Calculated properties

| Compound | Method | Remark | Result |
|---|---|---|---|
| Fm-3m Ag(111) on P2/c Lu2WO6(100) | r²SCAN+rVV10 | this method failed a lab check: work of separation | work of separation 0.770 J/m² |
| Fm$\bar{3}$m LaSe(100) on Pbca HfO$_{2}$(001) | r²SCAN+rVV10 | this method failed a lab check: work of separation | work of separation 1.40 J/m² |
| Pnma IrSi(010) on P$\bar{4}$m2 AlInP$_{2}$(100) [zincblende (110)] | r²SCAN+rVV10 | this method failed a lab check: work of separation | work of separation 2.12 J/m² |
| Fm$\bar{3}$m Al(111) on Pm$\bar{3}$m ScPt$_{3}$(111) | r²SCAN+rVV10 | - | work of separation 4.30 J/m²; shortest distance across 2.56 Å; contact potential -0.820 eV |
| P2$_{1}$3 OsSi(110) on F$\bar{4}$3m ZnS(110) | r²SCAN+rVV10 | - | work of separation 1.14 J/m²; shortest distance across 2.09 Å; interface dipole 0.771 eV |
| C2/c SnNb$_{2}$O$_{6}$(100) on Fm$\bar{3}$m Ba$_{2}$MgWO$_{6}$(111) | r²SCAN+rVV10 | - | work of separation 1.10 J/m²; shortest distance across 1.96 Å; interface dipole 2.04 eV |
| Pm$\bar{3}$n V$_{3}$Si(111) on P6/mmm LaCu$_{2}$(0001) | r²SCAN+rVV10 | - | work of separation 3.63 J/m²; shortest distance across 2.36 Å; contact potential -0.436 eV |
| P6$_{3}$/mmc Ru$_{2}$B$_{3}$(10$\bar{1}$1) on P$\bar{6}$2m TaN(10$\bar{1}$0) | r²SCAN+rVV10 | - | work of separation 4.14 J/m²; shortest distance across 1.44 Å |